Simulation summary

According to HSE06 trap levels in a multiphonon trap-assisted tunnelling and Tsu-Esaki device model, F on a 3-fold site in a 2 nm HfO$_2$ film over a 1.205 nm SiO$_2$ interfacial layer with a +0.4 V dipole layer has a log10 of the gate leakage in A/cm² of -3.26.